{"compound": "BaZnSe2", "space_group": "P4_2/m", "method": "r2SCAN+rVV10", "electron band mass [m0]": 0.34}
{"compound": "Sr3GaRhO6", "space_group": "R-3c", "method": "DFT-r2SCAN", "electron band mass [m0]": 0.54}
{"compound": "RbKAgAs", "space_group": "P21/m", "method": "r2SCAN+rVV10", "electron band mass [m0]": 0.41}
{"compound": "MgIn2O4", "space_group": "Cm", "method": "DFT-r2SCAN", "electron band mass [m0]": 0.26}
{"compound": "LiBa2ReN4", "space_group": "P2_1/m", "method": "DFT-r2SCAN", "electron band mass [m0]": 0.72}
{"compound": "SrNiIrO6", "space_group": "P312", "method": "r2SCAN+U", "electron band mass [m0]": 22.00}
{"compound": "EuEr2S4", "space_group": "Pnma", "method": "DFT-r2SCAN", "electron band mass [m0]": 0.63}
{"compound": "RbSc2Cl6", "space_group": "C2/m", "method": "r2SCAN+rVV10", "electron band mass [m0]": 5.80}
{"compound": "CsNaPbCl6", "space_group": "P312", "method": "r2SCAN+rVV10", "electron band mass [m0]": 2.70}
{"compound": "Tl3UGe2Te6", "space_group": "C2/m", "method": "r2SCAN+rVV10", "electron band mass [m0]": 2.20}
{"compound": "Na2NbI6", "space_group": "R-3", "method": "r2SCAN+rVV10", "electron band mass [m0]": 1.80}
{"compound": "CsRbBrCl", "space_group": "F-43m", "method": "r2SCAN+rVV10", "electron band mass [m0]": 0.35}
{"compound": "RaMgF4", "space_group": "Cmc21", "method": "DFT-r2SCAN", "electron band mass [m0]": 0.44}
{"compound": "C5H8FNO2", "space_group": "P212121", "method": "r2SCAN+rVV10", "electron band mass [m0]": 2.10}
{"compound": "CaAcPTe", "space_group": "R3m", "method": "r2SCAN+rVV10", "electron band mass [m0]": 0.39}
{"compound": "Ra4LaIr3O12", "space_group": "C2/m", "method": "DFT-r2SCAN", "electron band mass [m0]": 2.60}